1. gaseous InMe3(NMe3)⁺, doublet, cation of: trimethyl(trimethylamine)indium: ωB97X-D3(BJ) largest ∠C–In–N 103 deg